DFT results

Zr2Mn3Ga (R-3m) / r²SCAN / Ga 4p PDOS per atom integrated over occupied states 2.8 / occupied Ga 4p band centre relative to EF -2.95 eV
Mg3In4Ga (C2/m) / r²SCAN / In 5s PDOS per atom integrated over occupied states 1.3 / occupied In 5s band centre relative to EF -5.20 eV / In 5p PDOS per atom integrated over occupied states 2.4 / occupied In 5p band centre relative to EF -3.16 eV / Ga 4s PDOS per atom integrated over occupied states 1.5 / occupied Ga 4s band centre relative to EF -5.81 eV
Hf4AuAl3 (Pmm2) / r²SCAN / Hf 5d PDOS per atom integrated over occupied states 3.1 / occupied Hf 5d band centre relative to EF -1.81 eV / Au 5d PDOS per atom integrated over occupied states 9.5 / occupied Au 5d band centre relative to EF -5.56 eV / Al 3p PDOS per atom integrated over occupied states 2.4 / occupied Al 3p band centre relative to EF -2.88 eV
ZrRhGe2 (Pbam) / r²SCAN / Zr 4d PDOS per atom integrated over occupied states 3.1 / occupied Zr 4d band centre relative to EF -2.56 eV / Rh 4d PDOS per atom integrated over occupied states 8.3 / occupied Rh 4d band centre relative to EF -3.27 eV / Ge 4s PDOS per atom integrated over occupied states 1.4 / occupied Ge 4s band centre relative to EF -9.28 eV
ScCo2Ga3 (Cmcm) / r²SCAN / Ga 4p PDOS per atom integrated over occupied states 2.3 / occupied Ga 4p band centre relative to EF -3.78 eV
Y3Ga8Al3 (Immm) / r²SCAN / Al 3p PDOS per atom integrated over occupied states 2.0 / occupied Al 3p band centre relative to EF -4.38 eV
La5Ir2In (I4/mcm) / r²SCAN / La 5d PDOS per atom integrated over occupied states 2.1 / occupied La 5d band centre relative to EF -1.97 eV / La 4f PDOS per atom integrated over occupied states 0.2 / occupied La 4f band centre relative to EF -1.72 eV / Ir 5d PDOS per atom integrated over occupied states 8.0 / occupied Ir 5d band centre relative to EF -2.65 eV
Rb2TcBr4Cl2 (I4/mmm) / r2SCAN+rVV10 / Rb 4p PDOS per atom integrated over occupied states 6.0 / Rb 4p-band center vs. VBM (occupied states) -9.28 eV / Tc 4d PDOS per atom integrated over occupied states 5.2 / Tc 4d-band center vs. VBM (occupied states) -2.71 eV / Br 4p PDOS per atom integrated over occupied states 5.4 / Br 4p-band center vs. VBM (occupied states) -1.63 eV
Mn2RuN (R3m) / r²SCAN / Mn 3d PDOS per atom integrated over occupied states 5.4 / occupied Mn 3d band centre relative to EF -2.99 eV / Ru 4d PDOS per atom integrated over occupied states 7.3 / occupied Ru 4d band centre relative to EF -2.52 eV / N 2p PDOS per atom integrated over occupied states 4.3 / occupied N 2p band centre relative to EF -5.60 eV
Cs2KRhH6 (Fm-3m) / r²SCAN / H 1s PDOS per atom integrated over occupied states 1.3 / H 1s-band center vs. VBM (occupied states) -1.85 eV
Ca3GaAl (Cmcm) / r²SCAN / Ga 4s PDOS per atom integrated over occupied states 1.6 / occupied Ga 4s band centre relative to EF -5.85 eV / Ga 4p PDOS per atom integrated over occupied states 2.9 / occupied Ga 4p band centre relative to EF -1.49 eV / Al 3p PDOS per atom integrated over occupied states 2.9 / occupied Al 3p band centre relative to EF -1.43 eV
AcB2O4I (P-1) / r²SCAN / Ac 6d PDOS per atom integrated over occupied states 1.2 / Ac 6d-band center vs. VBM (occupied states) -4.33 eV / Ac 5f PDOS per atom integrated over occupied states 0.4 / Ac 5f-band center vs. VBM (occupied states) -3.99 eV / B 2p PDOS per atom integrated over occupied states 1.1 / B 2p-band center vs. VBM (occupied states) -7.35 eV
CrRuAs2 (Pmn21) / r²SCAN / Cr 3d PDOS per atom integrated over occupied states 5.0 / occupied Cr 3d band centre relative to EF -2.09 eV / Ru 4d PDOS per atom integrated over occupied states 7.4 / occupied Ru 4d band centre relative to EF -2.49 eV / As 4s PDOS per atom integrated over occupied states 1.6 / occupied As 4s band centre relative to EF -11.66 eV
La6RuIr (R-3) / r²SCAN / La 5d PDOS per atom integrated over occupied states 2.1 / occupied La 5d band centre relative to EF -1.57 eV / La 4f PDOS per atom integrated over occupied states 0.1 / occupied La 4f band centre relative to EF -1.82 eV / Ru 4d PDOS per atom integrated over occupied states 7.4 / occupied Ru 4d band centre relative to EF -2.24 eV
BaAu4Al8Si (P4mm) / r²SCAN / Si 3p PDOS per atom integrated over occupied states 3.4 / occupied Si 3p band centre relative to EF -3.01 eV
TaNb4Cu4Si4 (I4/m) / r²SCAN / Ta 5d PDOS per atom integrated over occupied states 4.0 / occupied Ta 5d band centre relative to EF -2.43 eV / Nb 4d PDOS per atom integrated over occupied states 4.5 / occupied Nb 4d band centre relative to EF -2.52 eV / Cu 3d PDOS per atom integrated over occupied states 9.7 / occupied Cu 3d band centre relative to EF -3.80 eV
GdCoGe (Pnma) / r²SCAN / Gd 5d PDOS per atom integrated over occupied states 2.3 / occupied Gd 5d band centre relative to EF -2.47 eV / Gd 4f PDOS per atom integrated over occupied states 7.0 / occupied Gd 4f band centre relative to EF -4.94 eV / Co 3d PDOS per atom integrated over occupied states 7.8 / occupied Co 3d band centre relative to EF -2.07 eV
Mg6Cu7 (R-3m) / r²SCAN / Cu 3d PDOS per atom integrated over occupied states 9.8 / occupied Cu 3d band centre relative to EF -3.07 eV
C6H5N2Cl (P-1) / r2SCAN+rVV10 / C 2p PDOS per atom integrated over occupied states 2.6 / C 2p-band center vs. VBM (occupied states) -5.03 eV / H 1s PDOS per atom integrated over occupied states 0.6 / H 1s-band center vs. VBM (occupied states) -6.17 eV / N 2p PDOS per atom integrated over occupied states 3.4 / N 2p-band center vs. VBM (occupied states) -4.57 eV
Rh4IrGa5 (P4/mmm) / r²SCAN / Rh 4d PDOS per atom integrated over occupied states 8.4 / occupied Rh 4d band centre relative to EF -3.31 eV / Ir 5d PDOS per atom integrated over occupied states 8.1 / occupied Ir 5d band centre relative to EF -3.68 eV / Ga 4s PDOS per atom integrated over occupied states 1.0 / occupied Ga 4s band centre relative to EF -8.43 eV
ScMn2Pd5 (I4/mmm) / r²SCAN / Sc 3d PDOS per atom integrated over occupied states 1.7 / occupied Sc 3d band centre relative to EF -2.68 eV / Mn 3d PDOS per atom integrated over occupied states 5.4 / occupied Mn 3d band centre relative to EF -3.29 eV / Pd 4d PDOS per atom integrated over occupied states 9.4 / occupied Pd 4d band centre relative to EF -3.02 eV
Sc3PtN (Pm-3m) / r²SCAN / Sc 3d PDOS per atom integrated over occupied states 1.7 / occupied Sc 3d band centre relative to EF -2.36 eV / Pt 5d PDOS per atom integrated over occupied states 9.0 / occupied Pt 5d band centre relative to EF -3.07 eV / N 2p PDOS per atom integrated over occupied states 4.3 / occupied N 2p band centre relative to EF -4.36 eV
CsTl2NbS4 (I-42m) / r2SCAN+rVV10 / Cs 5p PDOS per atom integrated over occupied states 5.9 / Cs 5p-band center vs. VBM (occupied states) -7.40 eV / Tl 6s PDOS per atom integrated over occupied states 1.9 / Tl 6s-band center vs. VBM (occupied states) -3.74 eV / Tl 6p PDOS per atom integrated over occupied states 0.9 / Nb 4d PDOS per atom integrated over occupied states 3.8
VNiPt4 (Cmmm) / r²SCAN / V 3d PDOS per atom integrated over occupied states 3.8 / occupied V 3d band centre relative to EF -2.98 eV / Ni 3d PDOS per atom integrated over occupied states 8.7 / occupied Ni 3d band centre relative to EF -2.21 eV / Pt 5d PDOS per atom integrated over occupied states 8.9 / occupied Pt 5d band centre relative to EF -3.86 eV
C24H10F10Hg (P-1) / r2SCAN+rVV10 / Hg 5d PDOS per atom integrated over occupied states 9.8 / Hg 5d-band center vs. VBM (occupied states) -6.12 eV / C 2p PDOS per atom integrated over occupied states 2.7 / C 2p-band center vs. VBM (occupied states) -4.91 eV / H 1s PDOS per atom integrated over occupied states 0.7 / H 1s-band center vs. VBM (occupied states) -5.47 eV
FeAl2 (Cmcm) / r²SCAN / Fe 3d PDOS per atom integrated over occupied states 7.0 / occupied Fe 3d band centre relative to EF -2.48 eV / Al 3p PDOS per atom integrated over occupied states 2.3 / occupied Al 3p band centre relative to EF -4.58 eV
Na3NiGa2O6 (C2/m) / r2SCAN+U / Ni 3d PDOS per atom integrated over occupied states 8.1 / Ni 3d-band center vs. VBM (occupied states) -3.30 eV / Ga 4s PDOS per atom integrated over occupied states 0.5 / Ga 4s-band center vs. VBM (occupied states) -5.78 eV / Ga 4p PDOS per atom integrated over occupied states 0.7 / Ga 4p-band center vs. VBM (occupied states) -3.90 eV
Ti5CSb3 (P63/mcm) / r²SCAN / Ti 3d PDOS per atom integrated over occupied states 3.1 / occupied Ti 3d band centre relative to EF -2.20 eV / C 2p PDOS per atom integrated over occupied states 3.3 / occupied C 2p band centre relative to EF -3.83 eV / Sb 5s PDOS per atom integrated over occupied states 1.5 / occupied Sb 5s band centre relative to EF -10.74 eV
TlSb(CO3)2 (C2/c) / r2SCAN+rVV10 / Tl 6s PDOS per atom integrated over occupied states 1.9 / Tl 6s-band center vs. VBM (occupied states) -2.61 eV / Tl 6p PDOS per atom integrated over occupied states 0.5 / Tl 6p-band center vs. VBM (occupied states) -3.51 eV / Sb 5s PDOS per atom integrated over occupied states 1.7 / Sb 5s-band center vs. VBM (occupied states) -6.10 eV
Ni5Cu4 (I4/mmm) / r²SCAN / Ni 3d PDOS per atom integrated over occupied states 8.9 / occupied Ni 3d band centre relative to EF -1.86 eV / Cu 3d PDOS per atom integrated over occupied states 9.8 / occupied Cu 3d band centre relative to EF -3.04 eV
SmCo9Si4 (I4/mcm) / r²SCAN / Sm 5d PDOS per atom integrated over occupied states 2.4 / occupied Sm 5d band centre relative to EF -3.01 eV / Co 3d PDOS per atom integrated over occupied states 7.9 / occupied Co 3d band centre relative to EF -2.41 eV / Si 3p PDOS per atom integrated over occupied states 3.1 / occupied Si 3p band centre relative to EF -4.39 eV
Dy4O4(BO3)Cl (P21/c) / r²SCAN / Dy 5d PDOS per atom integrated over occupied states 1.2 / Dy 5d-band center vs. VBM (occupied states) -2.28 eV / B 2p PDOS per atom integrated over occupied states 1.0 / B 2p-band center vs. VBM (occupied states) -4.61 eV / O 2p PDOS per atom integrated over occupied states 4.9 / O 2p-band center vs. VBM (occupied states) -1.91 eV